Task: estimate the DD-PBE0 on HSE06 geometries result for F on C's site next to a vacancy of Si in 4H-SiC (space group P63mc) (4H polytype, charge 0, spin 1/2, on the hexagonal site of C and the quasi-cubic site of Si, about C1 symmetry, nucleus: Si with 4 C at 1.83 to 1.90 Å, 1.83 Å from the atom with the most spin, the 3rd highest in isotropic coupling's size of 3 such).
Answer: atomic spin population (Voronoi partitioning) 0.014 electrons

Q: What does PBEsol on HSE06 geometries give for an interstitial Mn atom neighboring a substitutional B dopant in diamond cubic Si (charge 0, spin 2, about Cs symmetry, nucleus: Si with 4 Si at 2.36 to 2.41 Å and 1 Mn at 2.76 Å, 2.76 Å from the atom with the most spin)?
A: The atomic spin population (Voronoi partitioning) is 0.050 electrons.

Task: estimate the r2SCAN on HSE06 geometries result for an O vacancy neighboring a C atom occupying an O lattice site in monoclinic HfO2 (space group #14) (charge -1, spin 1/2, on the O site with 4 Hf at a mean 2.20 Å and the O site with 3 Hf at a mean 2.08 Å, about C1 symmetry, nucleus: Hf with 5 O at 2.09 to 2.20 Å and 1 C at 2.11 Å, 4.1 Å from the atom with the most spin).
Answer: atomic spin population (Voronoi partitioning) 0.149 electrons

Q: What does r2SCAN on HSE06 geometries give for a C atom occupying an O lattice site neighboring a B atom occupying a Si lattice site in quartz (SiO2) (space group #154) (charge -1, spin 1, about C1 symmetry, nucleus: Si with 3 O at 1.63 to 1.64 Å and 1 C at 1.78 Å, 1.78 Å from the atom with the most spin)?
A: The atomic spin population (Voronoi partitioning) is 0.079 electrons.